Calculated properties

crystal; symmetry; theory; remark; formation energy referenced to the Cm phases of Cd6S5Se and Cd6Te5Se [meV atom⁻¹]
Cd6Te4SSe; Cm; PBE; doubtful: it includes the strain energy of another functional's geometry; 11.65